| Crystal | Space group | Theory | Area-weighted mean surface energy from the Wulff construction [J/m²] | Percentage area of the main crystallographic form in the equilibrium habit [%] | Flatness of the equilibrium crystal shape | Energy of formation for a particle 5 nanometres in size [eV per atom] |
|---|---|---|---|---|---|---|
| CGSe (CuGaSe<sub>2</sub>) | #33 | r2SCAN+rVV10 | 0.59 | 28 | 1.17 | -0.447 |